Simulation summary

Compound; Space group; Method; Result
K3Sr2SbO6; C2/m; r²SCAN; "electrons per atom (filled shells, K 3p) 6.0; band centre from the valence band top (filled shells, K 3p) -12.47 eV; electrons per atom (filled shells, Sb 5s) 0.8; band centre from the valence band top (filled shells, Sb 5s) -6.73 eV; electrons per atom (filled shells, Sb 5p) 1.1; band centre from the valence band top (filled shells, Sb 5p) -3.37 eV"
La4Rh2In5; P2/m; r²SCAN; "electrons per atom (filled shells, La 5d) 2.1; band centre from the Fermi level (filled shells, La 5d) -2.15 eV; electrons per atom (filled shells, La 4f) 0.2; band centre from the Fermi level (filled shells, La 4f) -1.58 eV; electrons per atom (filled shells, Rh 4d) 8.4; band centre from the Fermi level (filled shells, Rh 4d) -2.39 eV"